Simulation summary

Within LDA, a neutral S vacancy defect (site 3 of 5) in ordered SnPtS3.5Te0.5 (space group Cm, #8) (24-atom cell, from the pure elements) (remark: doubtful: it includes the strain energy of another functional's geometry) is found to have a formation energy of 1.85 eV.